{"compound": "zinc-blende boron phosphide", "system": "+2% uniaxial strain along [110]", "method": "PET-MAD-S 1.6 (machine-learned potential)", "energy relative to the unstrained cell [meV/atom]": 5.336, "uniaxial stress, positive in tension [GPa]": 7.131}
{"compound": "half-Heusler GeIrTa", "method": "HSE06", "electron effective mass [electron masses]": 0.28}
{"compound": "Sc3RuAg2", "space_group": "P4/mmm", "system": "-1% uniaxial strain along [001]", "method": "PBEsol", "density of states within about 0.2 eV of the Fermi level [states/eV per atom]": 0.654, "energy relative to the unstrained cell [meV/atom]": 0.423, "uniaxial stress, positive in tension [GPa]": -0.881}
{"compound": "rock-salt lanthanum nitride", "space_group": "Fm-3m", "method": "HSE06", "remark": "doubtful: it includes the strain energy of another functional's geometry", "energy relative to the wurtzite structure [meV/atom]": 5.36}
{"compound": "GaAlB2N4", "space_group": "Pm", "method": "PBEsol", "static dielectric constant": 10.4}
{"compound": "GaNi2Y2", "space_group": "Immm", "method": "PBEsol", "remark": "without LO-TO splitting", "highest zone-center phonon [cm⁻¹]": 217}
{"compound": "Ba3Lu2O6", "space_group": "I4/mmm", "system": "on the lattice of Ba3In2O6", "method": "vdW-DF-C09", "calculated band gap [eV]": 2.22}
{"compound": "ordered PdSe1.75S0.25", "space_group": "P3m1", "method": "LDA", "calculated band gap [eV]": 0.00}
{"compound": "Ti2SiO", "space_group": "R3m", "method": "MACE-MPA-0 (machine-learned potential)", "remark": "doubtful: it relaxed to a cell whose proportions differ from the given one's by over 8%", "formation energy [eV per atom]": -1.45}
{"compound": "BaMn2O8Sr2", "space_group": "R3m", "method": "r2SCAN+rVV10", "magnetic moment [μB per atom]": 0.31}
{"compound": "Al2Cu3Ti", "space_group": "P4/mmm", "method": "LDA", "density of states within about 0.2 eV of the Fermi level [states/eV per atom]": 0.536, "spin polarisation near the Fermi level [%]": -6.93, "largest spin moment on one atom [μB]": 0.335}
{"compound": "IrNiW2", "space_group": "Pmm2", "method": "MS-B86bl", "density of states within about 0.2 eV of the Fermi level [states/eV per atom]": 0.629, "mean Fermi velocity [10⁵ m/s]": 4.315}